Computed values

crystal & case & theory & remark & ΔE_r (each adsorbed species calculated separately) [eV] \\
\hline
CCHCHCCO* → CCHCHC* + CO* on Pt(111) & - & RPBE//rev-vdW-DF2 & not checked against measurements & -0.55 \\
reaction SiCl* → Cl* + Si* on Si-terminated tetragonal WSi2(112) precovered with 12.1 O per nm² & A = 1.24 nm² & RPBE//rev-vdW-DF2 & not checked against measurements; the surface itself rearranges; the layer rearranges into a higher form than its reference, and a lower one may exist; an adsorbed state may be short-lived; may include a further rebuilding of the surface; the products may have a lower form, or attract & -0.09 \\